{"compound": "NbMoSe2S2", "space_group": "#156", "system": "(2+2) SL", "method": "PBE+D3(BJ)", "remark": "doubtful", "density of states N(E) averaged over approximately E_F ± 0.4 eV [states/eV per atom]": 0.383}
{"compound": "Li2Cu2TiS4", "space_group": "#8", "system": "(2+2) SL", "method": "DFT (PBE)", "shear modulus (VRH average) [GPa]": 22.73, "Young's modulus E in the Hill approximation [GPa]": 58.34, "ν (Hill average)": 0.283, "polycrystalline longitudinal sound velocity [km s⁻¹]": 4.937, "v_t (polycrystal) [km s⁻¹]": 2.715, "Debye temperature from elastic constants [K]": 337.8}